At the optB88-vdW on rev-vdW-DF2 geometries level, an ordered monolayer of the thiol C11H22S (R-SH → RS* + ½ H2, R = undec-10-enyl) on bare W(110) (3.54 molecules per nm², 1 per cell) (remark: not checked against measurements; noisy by about 0.05 eV) shows a work function of the uncoated surface of 5.05 eV.